| compound | space group | theory | remark | enthalpy of mixing ΔH_mix from the P4̄m2 end members Zn₂SSe and Mg₂SSe [meV per atom] |
|---|---|---|---|---|
| ordered Mg₀.₇₅Zn₀.₂₅S₀.₅Se₀.₅ | No. 42 | DFT-PBEsol | - | 9.153 |
| ordered Mg₀.₅Zn₀.₅S₀.₅Se₀.₅ | No. 24 | PBE+D3(BJ) | doubtful: the cell isn't fully relaxed | 13.97 |